Calculated properties

monoclinic Sb₂SeTe₂ in P2₁/m, #11, neutral Sb vacancy (next to 1 Se and 5 Te), 40-atom simulation cell, with respect to the elemental phases; optB86b-vdW (remark: doubtful: it includes the strain energy of another functional's geometry); E_f: 1.41 eV
monoclinic lead titanium oxide (PbTiO₃) in C2/c, #15, Sb dopant on a Pb site (site 2 of 2), 1/8 substitution; LDA (remark: doubtful: it includes the strain energy of another functional's geometry); substitution energy: 1.64 eV
tetragonal Ca₂Ni₄InSi₃ in P4̄m2, #115, neutral antisite Si on the Ni sublattice (site 3 of 3), supercell size: 30 atoms; HSE06; mean density of states in a window of roughly ±0.4 eV centred on E_F: 0.374 states/eV per atom
monoclinic Ca₂RhF₈ in C2/m, #12, (0 0 1) surface, thickness t = 4.2 Å; r2SCAN; largest on-site spin moment: 0.632 Bohr magnetons